Simulation summary

Within r²SCAN+rVV10, PdTeBrCl (P1̄, triclinic) is found to have an electron affinity (EA) of a single layer of 5.51 eV, a vertical distance between the top and bottom atoms of a layer of 6.49 Å, a layer-to-layer distance in the crystal of 7.47 Å and a shortest interlayer contact of 3.46 Å. Within r²SCAN+rVV10, TiPtSe₄ (P2/m, monoclinic) is found to have an electron affinity (EA) of a single layer of 5.14 eV, a vertical distance between the top and bottom atoms of a layer of 3.02 Å, a layer-to-layer distance in the crystal of 5.97 Å and a shortest interlayer contact of 3.65 Å. Within r²SCAN+rVV10, SrSb₂O₄ (C2/m, monoclinic) is found to have an electron affinity (EA) of a single layer of 1.93 eV, a vertical distance between the top and bottom atoms of a layer of 6.23 Å, a layer-to-layer distance in the crystal of 9.59 Å and a shortest interlayer contact of 3.67 Å. Within r²SCAN+rVV10, PaOI (R-3m) is found to have an electron affinity (EA) of a single layer of 3.67 eV, a vertical distance between the top and bottom atoms of a layer of 7.38 Å, a lattice strain on going from bulk to free-standing monolayer of 0.0 %, a layer-to-layer distance in the crystal of 10.82 Å and a shortest interlayer contact of 4.14 Å. Within r²SCAN+rVV10, AgHI2 (Pccm) is found to have an electron affinity (EA) of a single layer of 2.52 eV, a vertical distance between the top and bottom atoms of a layer of 3.05 Å, a layer-to-layer distance in the crystal of 6.03 Å and a shortest interlayer contact of 3.93 Å. HfW₂O₈ (hafnium tungstate) (P3̄m1, trigonal) was studied in r²SCAN+rVV10, where its electron affinity (EA) of a single layer equals 4.96 eV, its vertical distance between the top and bottom atoms of a layer equals 6.93 Å, its lattice strain on going from bulk to free-standing monolayer equals -0.2 %, its layer-to-layer distance in the crystal equals 5.62 Å and its shortest interlayer contact equals 3.12 Å. Bi4As2S3 (P-3m1) was studied in r²SCAN+rVV10, where its electron affinity (EA) of a single layer equals 5.23 eV, its vertical distance between the top and bottom atoms of a layer equals 13.61 Å, its lattice strain on going from bulk to free-standing monolayer equals -0.2 %, its layer-to-layer distance in the crystal equals 16.24 Å and its shortest interlayer contact equals 3.57 Å. Within r²SCAN+rVV10, BaSbSe₂F (P1̄, triclinic) is found to have an electron affinity (EA) of a single layer of 4.03 eV, a vertical distance between the top and bottom atoms of a layer of 10.59 Å, a layer-to-layer distance in the crystal of 13.72 Å and a shortest interlayer contact of 3.67 Å. SnF4 (Ccce) was studied in r²SCAN+rVV10, where its electron affinity (EA) of a single layer equals 5.96 eV, its vertical distance between the top and bottom atoms of a layer equals 2.20 Å, its layer-to-layer distance in the crystal equals 4.89 Å and its shortest interlayer contact equals 2.77 Å. Within r²SCAN+rVV10, UTeO₅ (uranyl tellurite) (Pbcm, orthorhombic) is found to have an electron affinity (EA) of a single layer of 4.41 eV, a vertical distance between the top and bottom atoms of a layer of 3.73 Å, a layer-to-layer distance in the crystal of 5.26 Å and a shortest interlayer contact of 2.75 Å. Within r²SCAN+rVV10, C₆H₅Ag₂BrO₅S (P2₁/c, monoclinic) is found to have an electron affinity (EA) of a single layer of 2.27 eV, a vertical distance between the top and bottom atoms of a layer of 9.28 Å, a layer-to-layer distance in the crystal of 9.34 Å and a shortest interlayer contact of 1.83 Å. AlIrBr6 (C2) was studied in r²SCAN+rVV10, where its electron affinity (EA) of a single layer equals 3.88 eV, its vertical distance between the top and bottom atoms of a layer equals 2.84 Å, its lattice strain on going from bulk to free-standing monolayer equals 0.0 %, its layer-to-layer distance in the crystal equals 6.11 Å and its shortest interlayer contact equals 3.82 Å. Within r²SCAN+U+rVV10, Ni(H₂PO₄)₂·2H₂O (P2₁/c, monoclinic) is found to have an electron affinity (EA) of a single layer of 1.73 eV, a vertical distance between the top and bottom atoms of a layer of 4.81 Å, a layer-to-layer distance in the crystal of 4.30 Å and a shortest interlayer contact of 1.65 Å. CuTe₂Br (P2₁/c, monoclinic) was studied in r²SCAN+rVV10, where its electron affinity (EA) of a single layer equals 4.20 eV, its vertical distance between the top and bottom atoms of a layer equals 3.05 Å, its layer-to-layer distance in the crystal equals 5.50 Å and its shortest interlayer contact equals 3.44 Å. Na2ZrBr6 (P-31m) was studied in r²SCAN+rVV10, where its electron affinity (EA) of a single layer equals 4.36 eV, its vertical distance between the top and bottom atoms of a layer equals 3.09 Å, its lattice strain on going from bulk to free-standing monolayer equals 0.4 %, its layer-to-layer distance in the crystal equals 6.29 Å and its shortest interlayer contact equals 3.86 Å. Y2CI2 (P-3m1) was studied in r²SCAN+rVV10, where its electron affinity (EA) of a single layer equals 4.53 eV, its vertical distance between the top and bottom atoms of a layer equals 6.93 Å, its lattice strain on going from bulk to free-standing monolayer equals 0.0 %, its layer-to-layer distance in the crystal equals 10.47 Å and its shortest interlayer contact equals 4.18 Å. Within r²SCAN+rVV10, YbOCl (ytterbium oxychloride) (R3̄m, rhombohedral) is found to have an electron affinity (EA) of a single layer of 6.97 eV, a monolayer total magnetic moment of 1 μB per formula unit, a vertical distance between the top and bottom atoms of a layer of 6.22 Å, a lattice strain on going from bulk to free-standing monolayer of 0.0 %, a layer-to-layer distance in the crystal of 9.18 Å and a shortest interlayer contact of 3.66 Å. Mg3(PO4)2·8H2O (C2/m) was studied in r²SCAN+rVV10, where its electron affinity (EA) of a single layer equals 1.02 eV, its vertical distance between the top and bottom atoms of a layer equals 6.61 Å, its layer-to-layer distance in the crystal equals 6.50 Å and its shortest interlayer contact equals 1.86 Å. CeS₂Br₂ (C2/m, monoclinic) was studied in r²SCAN+rVV10, where its electron affinity (EA) of a single layer equals 5.68 eV, its vertical distance between the top and bottom atoms of a layer equals 4.04 Å, its layer-to-layer distance in the crystal equals 6.51 Å and its shortest interlayer contact equals 3.79 Å. Within r²SCAN+rVV10, HAsTeO₅ (P2₁/c, monoclinic) is found to have an electron affinity (EA) of a single layer of 3.83 eV, a vertical distance between the top and bottom atoms of a layer of 6.10 Å, a layer-to-layer distance in the crystal of 6.92 Å and a shortest interlayer contact of 2.77 Å. Within r²SCAN+rVV10, NaAg2IrBr8 (P-1) is found to have an electron affinity (EA) of a single layer of 6.35 eV, a vertical distance between the top and bottom atoms of a layer of 3.29 Å, a layer-to-layer distance in the crystal of 5.91 Å and a shortest interlayer contact of 3.52 Å. PtP₂S₆ (C2, monoclinic) was studied in r²SCAN+rVV10, where its electron affinity (EA) of a single layer equals 4.93 eV, its vertical distance between the top and bottom atoms of a layer equals 3.14 Å, its lattice strain on going from bulk to free-standing monolayer equals 0.0 %, its layer-to-layer distance in the crystal equals 6.44 Å and its shortest interlayer contact equals 3.77 Å. C₁₄H₁₆CuN₂O₆ (P2₁/c, monoclinic) was studied in r²SCAN+rVV10, where its electron affinity (EA) of a single layer equals 3.05 eV, its vertical distance between the top and bottom atoms of a layer equals 6.95 Å, its layer-to-layer distance in the crystal equals 5.77 Å and its shortest interlayer contact equals 1.82 Å. Within r²SCAN+rVV10, C₈H₆Cl₂HgN₄ (P2/c, monoclinic) is found to have an electron affinity (EA) of a single layer of 3.94 eV, a vertical distance between the top and bottom atoms of a layer of 5.83 Å, a layer-to-layer distance in the crystal of 6.48 Å and a shortest interlayer contact of 2.57 Å. HfFeCl₆ (C2/c, monoclinic) was studied in r²SCAN+U+rVV10, where its electron affinity (EA) of a single layer equals 4.12 eV, its monolayer total magnetic moment equals 4 μB per formula unit, its vertical distance between the top and bottom atoms of a layer equals 2.87 Å, its layer-to-layer distance in the crystal equals 5.84 Å and its shortest interlayer contact equals 3.65 Å. Within r²SCAN+rVV10, InS (indium monosulfide) (P6₃/mmc, hexagonal) is found to have an electron affinity (EA) of a single layer of 4.36 eV, a vertical distance between the top and bottom atoms of a layer of 5.15 Å, a lattice strain on going from bulk to free-standing monolayer of -0.3 %, a layer-to-layer distance in the crystal of 8.11 Å and a shortest interlayer contact of 3.72 Å. SnTeSe₄ (C2/m, monoclinic) was studied in r²SCAN+rVV10, where its electron affinity (EA) of a single layer equals 5.15 eV, its vertical distance between the top and bottom atoms of a layer equals 3.28 Å, its layer-to-layer distance in the crystal equals 6.25 Å and its shortest interlayer contact equals 3.74 Å. C₅H₆O₇U (P2₁, monoclinic) was studied in r²SCAN+rVV10, where its electron affinity (EA) of a single layer equals 4.72 eV, its vertical distance between the top and bottom atoms of a layer equals 5.23 Å, its layer-to-layer distance in the crystal equals 4.88 Å and its shortest interlayer contact equals 2.26 Å. AuSbSe (Pca2₁, orthorhombic) was studied in r²SCAN+rVV10, where its electron affinity (EA) of a single layer equals 3.71 eV, its vertical distance between the top and bottom atoms of a layer equals 1.89 Å, its layer-to-layer distance in the crystal equals 4.18 Å and its shortest interlayer contact equals 3.40 Å. EuSr₂I₆ (C2/m, monoclinic) was studied in r²SCAN+rVV10, where its electron affinity (EA) of a single layer equals 2.83 eV, its monolayer total magnetic moment equals 7 μB per formula unit, its vertical distance between the top and bottom atoms of a layer equals 3.64 Å, its lattice strain on going from bulk to free-standing monolayer equals -0.3 %, its layer-to-layer distance in the crystal equals 6.96 Å and its shortest interlayer contact equals 4.30 Å. Within r²SCAN+rVV10, CsPCl₄ (C2/m, monoclinic) is found to have an electron affinity (EA) of a single layer of 2.55 eV, a vertical distance between the top and bottom atoms of a layer of 7.90 Å, a layer-to-layer distance in the crystal of 10.41 Å and a shortest interlayer contact of 3.55 Å. Within r²SCAN+rVV10, VTe (vanadium monotelluride) (P4/nmm, tetragonal) is found to have an electron affinity (EA) of a single layer of 4.38 eV, a vertical distance between the top and bottom atoms of a layer of 3.73 Å, a layer-to-layer distance in the crystal of 6.71 Å and a shortest interlayer contact of 4.05 Å.